DFT results

Within DFT (PBE), Y2Sc3AlIn2N8 [Pmm2] (remark: doubtful: the cell and its end members may not have kept one structure) is found to have an Y2Sc3In3N8–Y2Sc3Al3N8 mixing energy (Pmm2 endmembers as reference) of 4.399 meV atom⁻¹.